Computed values

compound, space group, system, functional, remark, E_surf [J m-2], expt.
FeNiB2(010) surface, #31, 20.8 Å thin film, DFT-r2SCAN, doubtful, 2.64, -
MoRu(11-20) surface, #187, 4.1 Å thin film, revPBE, doubtful: it includes the strain energy of another functional's geometry, 2.46, -
YSc2N3, Immm, "(010) surface, 6.9 Å film", SevenNet-0 (machine-learned potential), -, 1.15, -
MgAl2, Cmcm, "(100) surface, 6.2 Å film", EAM (force field), -, 0.77, -
Fe2CoNi(001) surface, #63, 8.1 Å thin film, DFT-PBEsol, -, 2.36, -
Ta2O5(010) surface, #65, 19.5 Å thin film, DFT-PBEsol, -, 0.76, -
beta-Ge3N4, P63/m, "(0001) surface, 4.7 Å film", DFT-PBEsol, doubtful: it includes the strain energy of another functional's geometry, 2.22, -
Ti2HfCN2(010) surface, #44, 8.7 Å thin film, PET-MAD-S 1.6 (machine-learned potential), -, 1.61, -
IrNiGe2(100) surface, #31, 5.4 Å thin film, DFT-PBE, doubtful: it includes the strain energy of another functional's geometry, 1.55, -
IrIn2, Fddd, "(010) surface, 5.0 Å film", DFT-PBE, -, 0.91, -
orthorhombic ZnGeN2, Pna21, "(010) surface, 9.6 Å film", PBEsol+D3, doubtful: it includes the strain energy of another functional's geometry, 2.27, -
B2 WMo, Pm-3m, "(110) surface, 4.5 Å film", PET-MAD-S 1.6 (machine-learned potential), -, 3.11, -
ordered Mg0.6Zn0.4O(100) surface, #12, 4.4 Å thin film, PBE+D3(BJ), doubtful: it includes the strain energy of another functional's geometry, 2.91, -
HfTaNbC3(11-20) surface, #156, 6.4 Å thin film, DFT-PBEsol, -, 3.65, -
wurtzite AlP(11-20) surface, #186, 3.9 Å thin film, SevenNet-l3i5 (machine-learned potential), -, 0.71, -
Nb2SC MAX phase(11-20) surface, #194, 8.2 Å thin film, DFT-PBE, doubtful: it includes the strain energy of another functional's geometry, 1.92, -
PtIn2(110) surface, #225, 11.3 Å thin film, DFT-PBEsol, -, 1.01, -
L11 PtCu(10-10) surface, #166, 6.3 Å thin film, DFT-PBEsol, doubtful: it includes the strain energy of another functional's geometry, 2.16, -
ordered Li2Si0.5Ge0.5O3(010) surface, #8, 14.2 Å thin film, rigid-ion Morse (force field), -, 0.77, -
GaAl2P2As, Imm2, "(010) surface, 11.8 Å film", PBE+D3(BJ), doubtful: it includes the strain energy of another functional's geometry, 1.21, -
PtNiSi2, Pmn21, "(100) surface, 3.5 Å film", DFT-PBE, -, 1.52, -
TiO2(B), C2/m, "(100) surface, 11.6 Å film", SevenNet-0 (machine-learned potential), doubtful: the cell's symmetry or starting geometry may have kept it from a lower structure, 1.22, "TiO2 (rutile, P42/mnm): mean surface energy 2.2 J/m² (calorimetry)"
Li3Sb(111) surface, #221, 11.8 Å thin film, MACE-MPA-0 (machine-learned potential), -, 0.39, -
orthorhombic Mo2NiB2(010) surface, -, 9.0 Å thin film, DFT (LDA), -, 3.57, -